Simulation summary

Q: What does r2SCAN + T-matrix and Boltzmann transport give for S on Ge's site in zinc-blende GeSi (F-43m) (ordered model, charge +1, 1 unpaired electron, no free-carrier scattering, 1e20 defects/cm³) (remark: this method missed its lab check on dopants that give free carriers; leaves out scattering by the defect's spin or reorientation; rough, as its electronic state depends on the k-points; the real, disordered material conducts heat much less well; its structure depends on the supercell's size)?
A: The relative lowering of the 300 K lattice thermal conductivity is 62 % and the thermal resistivity increment ΔW (300 K) is 13 m K/kW.

Q: What does r2SCAN + T-matrix and Boltzmann transport give for an Y_{Ga} center in alpha-gallium(III) oxide (R-3c, no. 167) (isotropic average, with 1e20 neutral defects per cm³) (remark: this method missed its lab check)?
A: The relative lowering of the 300 K lattice thermal conductivity is 12 % and the thermal resistivity increment ΔW (300 K) is 8.6 m K/kW.

Task: estimate the r2SCAN + T-matrix and Boltzmann transport result for a N_{C} center in diamond (carbon) (1 × 10²⁰ cm⁻³ neutral defects, each with 1 unpaired spin) (remark: this method missed its lab check; leaves out scattering by the defect's spin or reorientation).
Answer: relative lowering of the 300 K lattice thermal conductivity 53 % and thermal resistivity increment ΔW (300 K) 0.48 m K/kW

Q: What does PBEsol (partly with r2SCAN force constants) + T-matrix and Boltzmann transport give for a F_{i} center in cubic magnesia (Fm-3m, no. 225) ([defect] = 1×10²⁰ cm⁻³, q = -1, ignoring scattering from mobile carriers) (remark: the same calculation in r2SCAN missed its lab check on dopants that give free carriers; the defect's scattering is probably a little low; may not be converged in the phonon mesh)?
A: The relative lowering of the 300 K lattice thermal conductivity is 34 % and the thermal resistivity increment ΔW (300 K) is 9.6 m K/kW.

Task: estimate the PBEsol (partly with r2SCAN force constants) + T-matrix and Boltzmann transport result for an O_{P} center in 3C-gallium(III) phosphide ([defect] = 1×10²⁰ cm⁻³, q = -1, ignoring scattering from mobile carriers) (remark: the same calculation in r2SCAN missed its lab check on dopants that give free carriers; the defect's scattering is probably a little low; from a small supercell, whose images affect the defect strongly).
Answer: relative lowering of the 300 K lattice thermal conductivity 58 % and thermal resistivity increment ΔW (300 K) 14 m K/kW

Q: What does PBEsol (partly with r2SCAN force constants) + T-matrix and Boltzmann transport give for a F_{O} center in α-aluminum oxide (R-3c, no. 167) (charge state +1, free-carrier scattering neglected, defect concentration 1 × 10²⁰ cm⁻³, directionally averaged) (remark: the same calculation in r2SCAN missed its lab check on dopants that give free carriers; the defect's scattering is probably a little low)?
A: The relative lowering of the 300 K lattice thermal conductivity is 6.3 % and the thermal resistivity increment ΔW (300 K) is 1.9 m K/kW.

Task: estimate the r2SCAN + T-matrix and Boltzmann transport result for a Pt_{i} center in diamond cubic silicon (Fd-3m, no. 227) (neutral point defects, number density 1·10²⁰ cm⁻³) (remark: this method missed its lab check; rough, as an atom is too loosely held to be harmonic).
Answer: relative lowering of the 300 K lattice thermal conductivity 69 % and thermal resistivity increment ΔW (300 K) 14 m K/kW

Q: What does HSE06 (partly with r2SCAN force constants) + T-matrix and Boltzmann transport give for a Ta_{Ga} center in rhombohedral indium gallium zinc oxide (R3m, no. 160) (orientationally averaged, ordered configuration, 1×10²⁰ cm⁻³ defects in the +2 charge state, without scattering by free carriers) (remark: the same calculation in r2SCAN missed its lab check on dopants that give free carriers; the defect's scattering is probably a little low; the real, disordered material conducts heat much less well; probably a little high, from the phonon mesh)?
A: The relative lowering of the 300 K lattice thermal conductivity is 20 % and the thermal resistivity increment ΔW (300 K) is 9.6 m K/kW.

Task: estimate the PBEsol (partly with r2SCAN force constants) + T-matrix and Boltzmann transport result for Cl on C's site in 3C-SiC (F-43m) (charge +1, no free-carrier scattering, 1e20 defects/cm³) (remark: the same calculation in r2SCAN missed its lab check on dopants that give free carriers; the defect's scattering is probably a little low; may not be converged in the phonon mesh; from a small supercell, whose images affect the defect strongly).
Answer: relative lowering of the 300 K lattice thermal conductivity 54 % and thermal resistivity increment ΔW (300 K) 2.5 m K/kW

Task: estimate the r2SCAN + T-matrix and Boltzmann transport result for Cl on P's site in zinc-blende InP (F-43m) (charge +2, no free-carrier scattering, 1e20 defects/cm³) (remark: this method missed its lab check on dopants that give free carriers; the defect's scattering is probably a little low).
Answer: relative lowering of the 300 K lattice thermal conductivity 68 % and thermal resistivity increment ΔW (300 K) 34 m K/kW

Task: estimate the HSE06 (partly with r2SCAN force constants) + T-matrix and Boltzmann transport result for an O_{N} center in wurtzite aluminum nitride (charge state -1, off-center O, free-carrier scattering neglected, defect concentration 1×10²⁰ cm⁻³, directionally averaged) (remark: the same calculation in r2SCAN missed its lab check on dopants that give free carriers; the defect's scattering is probably a little low).
Answer: relative lowering of the 300 K lattice thermal conductivity 66 % and thermal resistivity increment ΔW (300 K) 5.8 m K/kW

Q: What does HSE06 (partly with r2SCAN force constants) + T-matrix and Boltzmann transport give for a Cu_{i} center in cubic boron nitride (F-43m, no. 216) ([defect] = 1×10²⁰ cm⁻³, q = +1, ignoring scattering from mobile carriers) (remark: the same calculation in r2SCAN missed its lab check on dopants that give free carriers; the defect's scattering is probably a little low; may not be converged in the phonon mesh; from a small supercell, whose images affect the defect strongly)?
A: The relative lowering of the 300 K lattice thermal conductivity is 73 % and the thermal resistivity increment ΔW (300 K) is 2.9 m K/kW.

Q: What does HSE06 (partly with r2SCAN force constants) + T-matrix and Boltzmann transport give for a Cr_{Ge} center in α-germanium (defect density 1e20 cm-3, -1 charge state, 3 unpaired spins, electron-phonon scattering not included) (remark: the same calculation in r2SCAN missed its lab check on dopants that give free carriers; leaves out scattering by the defect's spin or reorientation; from a small supercell, whose images affect the defect strongly)?
A: The relative lowering of the 300 K lattice thermal conductivity is 69 % and the thermal resistivity increment ΔW (300 K) is 33 m K/kW.

Q: What does r2SCAN + T-matrix and Boltzmann transport give for Sb on Al's site in zinc-blende AlP (F-43m) (neutral, 1e20 defects/cm³) (remark: this method missed its lab check)?
A: The relative lowering of the 300 K lattice thermal conductivity is 72 % and the thermal resistivity increment ΔW (300 K) is 24 m K/kW.

Task: estimate the r2SCAN + T-matrix and Boltzmann transport result for a Co_{B} center in zinc-blende boron phosphide (F-43m, no. 216) (q = +1, 1 unpaired spin, defect density 1e20 cm⁻³, without phonon-carrier scattering) (remark: this method missed its lab check on dopants that give free carriers; leaves out scattering by the defect's spin or reorientation; rough, as its spin state depends on the k-points).
Answer: relative lowering of the 300 K lattice thermal conductivity 79 % and thermal resistivity increment ΔW (300 K) 7.9 m K/kW

Task: estimate the HSE06 (partly with r2SCAN force constants) + T-matrix and Boltzmann transport result for a Mo_{Al} center in cubic aluminum arsenide (defect density 1e20 cm-3, +1 charge state, 2 unpaired spins, electron-phonon scattering not included) (remark: the same calculation in r2SCAN missed its lab check on dopants that give free carriers; the defect's scattering is probably a little low; leaves out scattering by the defect's spin or reorientation).
Answer: relative lowering of the 300 K lattice thermal conductivity 60 % and thermal resistivity increment ΔW (300 K) 15 m K/kW

Q: What does r2SCAN + T-matrix and Boltzmann transport give for an Y_{Hf} center in m-hafnia (charge state -1, free-carrier scattering neglected, defect concentration 1 × 10²⁰ cm⁻³, directionally averaged) (remark: this method missed its lab check on dopants that give free carriers; the defect's scattering is probably a little low; the host's anharmonic force constants fit less well than usual)?
A: The relative lowering of the 300 K lattice thermal conductivity is 6.4 % and the thermal resistivity increment ΔW (300 K) is 5.2 m K/kW.

Task: estimate the HSE06 (partly with r2SCAN force constants) + T-matrix and Boltzmann transport result for a Bi_{Ga} center in wurtzite gallium(III) nitride (P63mc, no. 186) (isotropic average, with 1e20 neutral defects per cm³) (remark: the same calculation in r2SCAN missed its lab check).
Answer: relative lowering of the 300 K lattice thermal conductivity 67 % and thermal resistivity increment ΔW (300 K) 8.6 m K/kW

Q: What does PBEsol (partly with r2SCAN force constants) + T-matrix and Boltzmann transport give for Ca on Zn's site in wurtzite ZnO (P63mc) (neutral, 1e20 defects/cm³, averaged over directions) (remark: the same calculation in r2SCAN missed its lab check)?
A: The relative lowering of the 300 K lattice thermal conductivity is 18 % and the thermal resistivity increment ΔW (300 K) is 4.9 m K/kW.

Q: What does r2SCAN + T-matrix and Boltzmann transport give for Ti on Si's site in β-Si3N4 (P63/m) (neutral, 1e20 defects/cm³, averaged over directions) (remark: this method missed its lab check; this method makes the pure crystal's conductivity far too high; a defect's relative effect may be much too large)?
A: The relative lowering of the 300 K lattice thermal conductivity is 48 %.

Q: What does PBEsol (partly with r2SCAN force constants) + T-matrix and Boltzmann transport give for a Co_{B} center in cubic boron arsenide (F-43m, no. 216) (defect density 1e20 cm-3, -1 charge state, 3 unpaired spins, electron-phonon scattering not included) (remark: the same calculation in r2SCAN missed its lab check on dopants that give free carriers; leaves out scattering by the defect's spin or reorientation; from a small supercell, whose images affect the defect strongly)?
A: The relative lowering of the 300 K lattice thermal conductivity is 87 % and the thermal resistivity increment ΔW (300 K) is 5.4 m K/kW.

Task: estimate the r2SCAN + T-matrix and Boltzmann transport result for a P_{As} center in cubic indium(III) arsenide (F-43m, no. 216) (neutral point defects, number density 1·10²⁰ cm⁻³) (remark: this method missed its lab check; the host's gap nearly or wholly closes in this functional).
Answer: relative lowering of the 300 K lattice thermal conductivity 9.6 % and thermal resistivity increment ΔW (300 K) 4.4 m K/kW

Task: estimate the r2SCAN + T-matrix and Boltzmann transport result for a P_{As} center in cubic gallium(III) arsenide (neutral point defects, number density 1·10²⁰ cm⁻³) (remark: this method missed its lab check).
Answer: relative lowering of the 300 K lattice thermal conductivity 12 % and thermal resistivity increment ΔW (300 K) 3.3 m K/kW

Q: What does PBEsol (partly with r2SCAN force constants) + T-matrix and Boltzmann transport give for an In_{Be} center in wurtzite beryllia (P63mc, no. 186) (charge state -1, free-carrier scattering neglected, defect concentration 1 × 10²⁰ cm⁻³, directionally averaged) (remark: the same calculation in r2SCAN missed its lab check on dopants that give free carriers; the defect's scattering is probably a little low; from a small supercell, whose images affect the defect strongly)?
A: The relative lowering of the 300 K lattice thermal conductivity is 71 % and the thermal resistivity increment ΔW (300 K) is 6.5 m K/kW.